hafnium titanate (110) in I4_1md, film 4.7 angstroms in thickness by SCAN (remark: doubtful: it includes the strain energy of another functional's geometry) => surface energy γ 1.15 J/m2